[HISS] tetragonal InPd5Zr4 (space group P4/mmm, #123), +2% uniaxial strain along [110]: average DOS within approximately ±0.2 eV of the Fermi level = 0.607 states/eV per atom, energy relative to the unstrained structure = 2.563 meV per atom, longitudinal stress in uniaxial tension (+) or compression (−) = 2.331 GPa